Simulation summary

compound, symmetry, system, method, remark, result
MgZrAg, P63/mmc, -, WC, -, DOS within ~0.2 eV of EF 0.581 states/eV per atom
calcium palladium selenide (Ca₂PdSe), "R3̄m, no. 166", -, DFT-r2SCAN, -, mass density 4.266 g/cm3; mean nearest-neighbour (NN) spacing 2.954 Å; lattice parameter a 4.143 Å; lattice parameter c 20.87 Å; average distance from the Ca site to its 6 nearest neighbors 2.957 Å
HgZn₃SSe₃, "Cm, no. 8", -, r2SCAN50+SOC, -, calculated E_gap 4.03 eV
titanium aluminum carbide (TiAlC₂), "P4/mmm, no. 123", -, DFT (LDA), -, elastic stiffness constant C13 134.5 GPa; elastic stiffness constant C33 417.2 GPa; elastic stiffness constant C44 82.08 GPa; Poisson's ratio (Hill) 0.292; longitudinal sound velocity vl (polycrystalline) 9.607 km/s; polycrystalline shear wave velocity 5.205 km/s
La-Pt-In compound LaPtIn₃, "I4mm, no. 107", +2% equibiaxial strain in (001), DFT-r2SCAN, -, calculated E_gap 0.00 eV
KSnBrI₂, "P2₁/m, no. 11", -, rVV10, -, B0 14 GPa
MgCd5S4TeSe, Cm, -, DFT-HSE06, -, volume 27.1 Å^3/atom
titanium zirconium tantalum selenide (TiZrTaSe₆), "P3m1, no. 156", -, rVV10, -, heat of formation -1.02 eV/atom
Y-Zn compound YZn₂, "Imma, no. 74", -, DFT-PBEsol, -, volume 19.1 Å^3/atom
indium gallium aluminum nitride (InGa₆AlN₈), "P4̄2m, no. 111", -, DFT-HSE06, -, calculated E_gap 2.80 eV
Hf₂PbSiO₈, "Cmm2, no. 35", -, DFT-PBEsol, -, B0 208 GPa
W-Mo-Pt compound WMoPt₄, "P4/mmm, no. 123", under uniaxial strain of +0.8% in the [001] direction, DFT-r2SCAN, -, DOS within ~0.2 eV of EF 0.649 states/eV per atom; ΔE vs. the undeformed cell 0.880 meV atom⁻¹; applied uniaxial stress (σ > 0 for tension) 2.356 GPa
SO2Cl2, Fdd2, at 6 GPa, revTPSS, -, calculated minimum vertical band gap 4.221 eV
Mo-Ni-Al compound MoNi₆Al, "P4/mmm, no. 123", -, EAM (force field), -, volume 11.9 Å^3/atom
NbMo4Si, Amm2, -, DFT-PBEsol, -, volume 15.1 Å^3/atom
InAlPAs, "Pmm2, no. 25", -, M06-SX, -, calculated minimum vertical band gap 1.971 eV
Al3NAs2, I-4m2, at 4 GPa, DFT-r2SCAN, -, calculated minimum vertical band gap 0.757 eV
CaCdSn3O8, Cm, -, MACE-MPA-0+D3(BJ) (machine-learned potential), -, lowest q = 0 optical phonon frequency ν_opt (minus sign if imaginary) 100.5 cm^-1
CsCl-type cesium auride, "Pm3̄m, no. 221", -, DFT-r2SCAN, without LO-TO splitting, highest phonon wavenumber at q = 0 (without LO–TO splitting) 58 cm^-1
CdSn₂Se₂Te, "P3m1, no. 156", +3% equibiaxial strain in (0001), HISS+SOC, -, volume 29.2 Å^3/atom
barium lanthanum ruthenium oxide (Ba₂LaRuO₆), "R3̄, no. 148", under uniaxial strain of -2% in the [112̄0] direction, PET-OMat-S (machine-learned potential), not the ground state, ΔE vs. the undeformed cell 0.708 meV atom⁻¹; applied uniaxial stress (σ > 0 for tension) -1.316 GPa
CsTlInNbTe₄, "I222, no. 23", -, DFT-r2SCAN, -, volume 40.0 Å^3/atom
Cs2BaZn2Se3S, Cm, -, DFT-PBEsol, -, volume 31.6 Å^3/atom
Cu₂CdSnSSe₃, "Cm, no. 8", under uniaxial strain of +1% in the [010] direction, r2SCAN+rVV10, -, volume 23.4 Å^3/atom